boron nitride [F-43m], carbon replacing nitrogen, charge -1, atom: N with 4 B at 1.54 to 1.59 Å, 2.6 Å from the defect | PBEsol ΔSCF on r2SCAN geometries (remark: such values missed their lab check) | core-level N 1s binding-energy shift (relative to the perfect crystal) -0.83 eV
the gas-phase reaction WO(OiPr)4 → WO(OH)(OiPr)3 + propene | ωB97M(2)//PBE0-D3(BJ) (remark: not checked against measurements) | reaction enthalpy at 298 K 78.2 kJ/mol
the aqueous conversion of [NbO(OH)(H2O)4]²⁺ (distorted octahedral, singlet) to [Nb(OH)3(H2O)3]²⁺ (octahedral, singlet), balanced by liquid water | PBE0-D3(BJ)/SMD//B3LYP-D4 with no outer waters (remark: not checked against measurements) | standard Gibbs energy change at 25 °C 3.8 kJ/mol
clean TiN(100) surface, reaction aniline → C6H6N* + H* (by C-H scission, with the H going to the surface's N), simulation cell cross-section 1.16 nm² | rev-vdW-DF2//r2SCAN+rVV10 (remark: r2SCAN+rVV10 missed its lab check on barriers) | activation barrier (from the adsorbed state) 1.48 eV | transition-state energy (relative to the separated reactants) 0.32 eV
Co [P63/mmc], Ta on Co's site at the basal ⟨a⟩ edge dislocation, Burgers vector 1/3⟨11-20⟩, line along ⟨1-100⟩, glide plane (0001), one defect per 8.7 Å of line | RPBE (remark: the same calculation in r2SCAN missed its lab check in other metals) | binding energy to the dislocation (positive if they attract) 0.40 eV
beta-silicon nitride, osmium replacing silicon, spin magnetic moments of 1 and 0 μB in charge states -5 and -6, respectively | HISS (remark: an unsure charge correction; such barriers missed their lab check, and real ones can be far lower) | classical capture barrier from the configuration-coordinate curves (electron capture at charge -5) 0.01 eV | Marcus capture barrier (electron capture at charge -5) 0.01 eV
process e⁻ + ZrF(OH) → ZrF + OH⁻ (dissociative attachment, gas phase) | PBE0-D3(BJ)//ωB97X-D3(BJ) (remark: not checked against measurements; a ground state's spin is unsure) | thermochemical threshold energy at 0 K 4.03 eV
wurtzite AlN co-doped with Zn (8.33% of cation sites) and Hf (8.33% of cation sites), (0001) film, -1% biaxial strain, one Al40Zn4Hf4N48 SQS, single-domain | DFT-r2SCAN (remark: not checked against measurements) | elastic constant C11 377 GPa | elastic constant C12 154 GPa | elastic constant C13 116 GPa | elastic constant C33 349 GPa | elastic constant C44 103 GPa
low-density amorphous structure of InGaZnO4 at 5.24 grams per cubic centimetre, O atom (bonded to 2 Ga and 1 Zn; 3.56 Å from the defect) at an O vacancy (charge +2; the missing O was bonded to 2 In, 1 Ga and 1 Zn; nearest metals Zn at 1.9 Å, Ga at 2.0 Å, In at 2.3 Å, In at 3.1 Å and In at 3.6 Å) | HSE06 on r2SCAN geometries (remark: such values missed their lab check; a learned potential made the glass; includes a lasting rearrangement of the glass) | quadrupole coupling C_Q of ¹⁷O 5.32 MHz
gallium phosphide [P63mc], I_1 stacking fault on (0001) | PBEsol on r2SCAN geometries (remark: not checked against measurements) | fault energy -24.4 mJ/m²
gas-phase dissociative electron attachment e⁻ + (SiMe2OMe)2O → (CH3)2SiOSi(CH3)2OCH3 + OCH3⁻, parent molecule: 1,3-dimethoxytetramethyldisiloxane | PBE0-D3(BJ)//ωB97X-D3(BJ) (remark: not checked against measurements) | thermochemical threshold energy at 0 K 3.54 eV
CaPdSn2 [Cmcm], r²SCAN geometry, a < c < b setting | LAK | product ρλ of resistivity and mean free path (constant mean free path, along a) 20.7 ×10⁻¹⁶ Ω m² | product ρλ of resistivity and mean free path (constant mean free path, along b) 19.5 ×10⁻¹⁶ Ω m² | product ρλ of resistivity and mean free path (constant mean free path, along c) 15.6 ×10⁻¹⁶ Ω m² | product ρλ of resistivity and mean free path (constant mean free path, from the conductivity's mean over directions) 18.3 ×10⁻¹⁶ Ω m²
Ir(acac)(CO) + CH3OH → IrH(CH3O)(acac)(CO) (oxidative addition, gas phase), acac: acetylacetonate | r2SCAN-D4//ωB97X-D3(BJ) (remark: the same calculation in ωB97M-V missed its lab check on activation energies) | activation enthalpy at 298 K (from separated reactants, singlet path) -76.4 kJ/mol
gaseous ZrCl4⁻, doublet, anion of: zirconium tetrachloride | ωB97X-D3(BJ) | Zr-Cl distance (center to ligand) 2.422 Å | smallest Cl-Zr-Cl angle 100 degrees | largest Cl-Zr-Cl angle 130 degrees
Ru(cyclo[C(CH(CH3)2)CHCHC(CH2)CHCH]) adsorbed on Ru(0001) | optB88-vdW//rev-vdW-DF2 (remark: the same calculation in rev-vdW-DF2 missed its lab check) | formation energy (against Ru(s), CH4(g) and H2(g)) 7.71 eV
fluorinated bixbyite In2O3(111), with 3.4 bridging F per nm², after replacing 1.7 O per nm² by 2 F each, reaction O(surface) + F2(g) → 2 F(surface) + 1/2 O2(g), 1.78 nm² cell | r2SCAN+rVV10 (remark: not checked against measurements) | mean reaction energy (from zero up to this coverage) -4.72 eV
an extra F atom in amorphous WSi2, in one cell, at the highest saddle of the easiest endless path, with nearby atoms Si 1.69, Si 2.31, Si 2.60 Å away, without zero-point energy | PBEsol on rescaled r2SCAN geometries (remark: not checked against measurements; for H in metallic glasses such barriers are mostly above the measured ones; a learned potential made the glass) | activation energy of permeation (per atom, from F2 gas) -0.39 eV | activation energy of diffusion 2.26 eV
bare α-Al2O3(0001), surface O atom (bonded to 2 Al, and to Mo of the adsorbate; 0.1 Å below the adsorbate-free surface's top heavy atom) beside the adsorbed product of the step MoF6 → MoF5* + F*, coverage 0.73 per nm² | r2SCAN ΔSCF on r2SCAN+rVV10 geometries (remark: its lab check passed, but had no case like this; the product may have lower forms; less sure, as electrons probably drifted into a level that the hole pulls down) | core-level O 1s binding energy (from the vacuum level of the adsorbate-free surface, calibrated to one measured line) 536.31 eV | core-level O 1s binding-energy shift (relative to the substrate's own line) 0.97 eV | final-state (screening) part of the O 1s shift (relative to the substrate's own line) -1.29 eV
interstitial molecular O2 in amorphous Ga2O3, charge -1, as a superoxide ion, with O bonded to Ga at 2.11 Å, and O bonded to Ga at 2.07 Å | DFT-r2SCAN (remark: a learned potential made the glass) | O-O bond length 1.321 Å | highest harmonic wavenumber of the defect's atoms, with the host held 1180 cm-1 | mean Bader charge of that O -0.40 e
SO(OH)(g) dissociating to SO(g) and OH(g) | ωB97M-V//ωB97X-D3(BJ) (remark: not checked against measurements) | bond dissociation energy at 0 K 2.92 eV
aq. reaction forming Hf(OH)4 plus Zr(OH)4 from H2O plus Zr(OH)3(OHf(OH)3), 1 M undissociated species in pure water, implicit solvent only | ωB97M-V/C-PCM//B3LYP-D4 (remark: checked against only a few measurements) | Gibbs energy of reaction at 25 °C -0.4 kJ/mol
pentatitanium trisilicide [P63/mcm], nickel diffusion via vacancies, substitutional on the Ti site, paired with V_Ti | PBEsol on r2SCAN geometries (remark: not checked against measurements; a lower electronic state may exist; activation energies built on it missed their lab check) | migration barrier (along [001]) 2.49 eV | top of the highest hop in which the guest moves (above the lowest guest-vacancy pair) 1.82 eV
amorphous In-Zn oxide (In:Zn = 1:1), Zn atom (bonded to 5 O; 3.86 Å from the defect) at an O vacancy (charge 0; the missing O was bonded to 1 In and 3 Zn; nearest metals In at 1.5 Å, Zn at 1.7 Å, Zn at 2.4 Å, Zn at 2.4 Å and In at 3.4 Å) | HSE06 on r2SCAN geometries (remark: such values missed their lab check; a learned potential made the glass) | quadrupole coupling C_Q of ⁶⁷Zn 21.6 MHz
gaseous BiO, name: bismuth monoxide | binary-encounter-Bethe (BEB) theory on Hartree-Fock orbitals with an ωB97M-V threshold (remark: not checked against measurements) | peak total electron-impact ionization cross section 5.78 Å² | electron energy at the peak of the ionization cross section 62 eV
gaseous Mo(C2H4)(CO)2, name: dicarbonyl(ethylene)molybdenum | CCSD(T)//ωB97X-D3(BJ) (remark: not checked against measurements; a ground state's spin is unsure) | adiabatic ionization energy 7.29 eV
gas-phase dissociation In(dmae) → In + dmae, dmae: 2-dimethylaminoethoxo | ωB97M-V//ωB97X-D3(BJ) (remark: not checked against measurements) | bond dissociation energy at 0 K 3.79 eV
amorphous In-Ga-Zn-O (In:Ga:Zn = 5:1:6), H atom (neighbours Ga at 1.66 Å (which has 3 O), In at 1.88 Å (4 O); nearest O at 2.72 and 2.79 Å) at an O vacancy holding two H (charge 0; as two H on metals; the missing O was bonded to 2 In and 1 Ga; nearest metals Ga at 1.8 Å, In at 2.1 Å, Zn at 3.0 Å, In at 3.2 Å and Zn at 3.4 Å) | HSE06 on r2SCAN geometries (remark: such values missed their lab check, which had only other elements; a learned potential made the glass; includes a lasting rearrangement of the glass) | quadrupole coupling C_Q of ²H 0.071 MHz | field-gradient asymmetry η 0.34
the gas-phase dissociation ZnCl2(py) → ZnCl2 + pyridine, py: pyridine | r2SCAN-D4//ωB97X-D3(BJ) (remark: not checked against measurements) | bond dissociation energy at 0 K 1.13 eV
ZrF4(100) in the β phase, reaction Zr* + 4 F* + Ga(NMe2)3(g) → Zr vacancy + ZrF3(NMe2)(g) + GaF(NMe2)2(g) at a top Zr atom (originally bonded to 6 F), 1.54 nm^2 surface supercell | rev-vdW-DF2//r2SCAN+rVV10 (remark: r2SCAN+rVV10 missed its lab check on which materials etch) | overall reaction energy per atom removed 2.96 eV
bare Cu(111), one impact of a neutral 15 eV Ar atom, incident along the normal, on a line that passes 0.71 Å from Cu at the top and 1.90 Å from Cu at the top, slab at 0 K, at the moment of the greatest force on the projectile | r2SCAN molecular dynamics (remark: one trajectory, not a mean) | force on the projectile 31.7 eV/Å | distance from the projectile to the nearest Cu atom 1.56 Å | depth of the projectile (below the host's highest atom, negative above it) -1.25 Å | kinetic energy of the projectile 4.09 eV
the reaction Ta(NH)I4* → Ta(NH)I3* + I* on N-terminated ε-TaN(10-11) | harmonic transition-state theory on optB88-vdW//rev-vdW-DF2 (remark: the same calculation in rev-vdW-DF2 missed its lab check on barriers; a reactant or product has no intact minimum) | log10 of the forward rate constant in s⁻¹ (200 °C) 11.9 | log10 of the forward rate constant in s⁻¹ (300 °C) 11.9 | log10 of the forward rate constant in s⁻¹ (400 °C) 12.0
gas-phase reaction Ru(CH2CHCH2)2(cod) → RuH(CH2CHCH2)(cod) + CH2CCH2, cod: 1,5-cyclooctadiene | rev-vdW-DF2//PBE0-D3(BJ) (remark: not checked against measurements) | reaction enthalpy at 298 K 218.5 kJ/mol